First-principles data

M08-SO predicts that Sr2Bi2O7 (Imma) (+1% biaxial strain in the (010) plane) has a calculated energy band gap of 4.03 eV.

HSE06 hybrid DFT predicts that ZrV2S2Se4 (C2/m) has a calculated energy band gap of 0.00 eV.